DFT results

r2SCAN gives K4ZnPu3O12 [Im-3m] a minimum plutonium–oxygen bond distance d_min of 1.96 Å, a minimum zinc–oxygen bond distance d_min of 2.22 Å and a minimum potassium–oxygen bond distance d_min of 2.96 Å.
r²SCAN+U+rVV10 predicts that C10H26Co3N4O20P4 [P-1] has a minimum hydrogen–oxygen bond distance d_min of 0.96 Å, a minimum hydrogen–carbon bond distance d_min of 1.07 Å, a minimum nitrogen–carbon bond distance d_min of 1.33 Å, a minimum carbon–oxygen bond distance d_min of 1.43 Å, a minimum phosphorus–oxygen bond distance d_min of 1.50 Å and a minimum cobalt–oxygen bond distance d_min of 1.99 Å.
r2SCAN predicts that Sr2Cu3Au [Fmmm] has a first-neighbor distance r(Cu–Cu) of 2.42 Å, a minimum copper–gold bond distance d_min of 2.59 Å, a minimum strontium–copper bond distance d_min of 3.21 Å and a minimum strontium–gold bond distance d_min of 3.26 Å.
r2SCAN predicts that CuAu6Zn3 [P21/m] has a minimum copper–gold bond distance d_min of 2.64 Å and a minimum gold–zinc bond distance d_min of 2.67 Å.
r2SCAN gives Cu8Zn2Al [C2/m] a minimum copper–zinc bond distance d_min of 2.52 Å, a first-neighbor distance r(Cu–Cu) of 2.54 Å and a minimum copper–aluminum bond distance d_min of 2.55 Å.
r²SCAN+rVV10 gives Ca2GeSe3 [Immm] a minimum germanium–selenium bond distance d_min of 2.87 Å and a minimum calcium–selenium bond distance d_min of 2.91 Å.
r²SCAN+rVV10 gives RbKPb2Bi2 [Imm2] a minimum lead–bismuth bond distance d_min of 3.18 Å, a minimum potassium–bismuth bond distance d_min of 3.93 Å and a minimum rubidium–bismuth bond distance d_min of 3.94 Å.
r2SCAN predicts that Eu(HF)(BF4)2F [P21/m] has a minimum hydrogen–fluorine bond distance d_min of 0.96 Å, a minimum boron–fluorine bond distance d_min of 1.35 Å and a minimum europium–fluorine bond distance d_min of 2.20 Å.
r²SCAN+U gives K2VF5·H2O [C2/c] a minimum oxygen–hydrogen bond distance d_min of 0.98 Å, a minimum hydrogen–fluorine bond distance d_min of 1.59 Å, a minimum vanadium–fluorine bond distance d_min of 1.91 Å and a minimum potassium–fluorine bond distance d_min of 2.66 Å.
r²SCAN+U predicts that PbNi6Mn2Te3O18 [P63/m] has a minimum tellurium–oxygen bond distance d_min of 1.90 Å, a minimum nickel–oxygen bond distance d_min of 2.02 Å, a minimum manganese–oxygen bond distance d_min of 2.13 Å and a minimum lead–oxygen bond distance d_min of 2.64 Å.
r2SCAN gives TiFe2Co [F-43m] a first-neighbor distance r(Fe–Fe) of 2.52 Å, a minimum titanium–cobalt bond distance d_min of 2.52 Å and a minimum titanium–iron bond distance d_min of 2.52 Å.
r2SCAN gives BiGa2Al(BO3)4 [C2] a minimum boron–oxygen bond distance d_min of 1.36 Å, a minimum aluminum–oxygen bond distance d_min of 1.88 Å, a minimum gallium–oxygen bond distance d_min of 1.92 Å and a minimum bismuth–oxygen bond distance d_min of 2.37 Å.
r2SCAN predicts that La3NiZn3 [Imm2] has a minimum nickel–zinc bond distance d_min of 2.52 Å, a first-neighbor distance r(Zn–Zn) of 2.72 Å, a minimum lanthanum–nickel bond distance d_min of 2.79 Å and a minimum lanthanum–zinc bond distance d_min of 3.11 Å.
r²SCAN+rVV10 gives Fr2H2Se [C2/c] a first-neighbor distance r(H–H) of 0.75 Å, a minimum francium–hydrogen bond distance d_min of 3.46 Å and a minimum francium–selenium bond distance d_min of 3.65 Å.
r²SCAN+U gives TlHg2UBr6 [Fm-3m] a minimum uranium–bromine bond distance d_min of 2.69 Å, a minimum thallium–bromine bond distance d_min of 3.26 Å and a minimum mercury–bromine bond distance d_min of 4.21 Å.
r2SCAN gives Mn2GaSe4 [Fd-3m] a minimum gallium–selenium bond distance d_min of 2.44 Å and a minimum manganese–selenium bond distance d_min of 2.63 Å.
r2SCAN predicts that LaFeHf2N4 [Cmcm] has a minimum iron–nitrogen bond distance d_min of 1.95 Å, a minimum hafnium–nitrogen bond distance d_min of 2.13 Å and a minimum lanthanum–nitrogen bond distance d_min of 2.46 Å.
r2SCAN predicts that Ti5Ni4Ir [P4/mmm] has a minimum titanium–nickel bond distance d_min of 2.50 Å and a minimum titanium–iridium bond distance d_min of 2.68 Å.
r²SCAN+U predicts that CoCr3(PO4)4 [Pm] has a minimum phosphorus–oxygen bond distance d_min of 1.50 Å, a minimum cobalt–oxygen bond distance d_min of 1.85 Å and a minimum chromium–oxygen bond distance d_min of 1.91 Å.
r2SCAN gives Zr6ZnAs2 [P-62m] a minimum zirconium–zinc bond distance d_min of 2.66 Å and a minimum zirconium–arsenic bond distance d_min of 2.83 Å.
r2SCAN gives Ni2Ta9Se6 [P-62m] a minimum nickel–tantalum bond distance d_min of 2.49 Å and a minimum tantalum–selenium bond distance d_min of 2.52 Å.
r2SCAN predicts that Zr2PdAl3 [P63/mmc] has a minimum palladium–aluminum bond distance d_min of 2.61 Å and a first-neighbor distance r(Zr–Zr) of 3.02 Å.
r2SCAN gives RuIrPdPt [P4mm] a minimum ruthenium–iridium bond distance d_min of 2.61 Å, a first-neighbor distance r(Pd–Pd) of 2.72 Å and a first-neighbor distance r(Pt–Pt) of 2.72 Å.
r²SCAN+rVV10 predicts that ordered Cs0.25Rb0.5Li0.25Br [Cmcm] has a minimum lithium–bromine bond distance d_min of 2.49 Å, a minimum rubidium–bromine bond distance d_min of 3.29 Å and a minimum cesium–bromine bond distance d_min of 3.68 Å.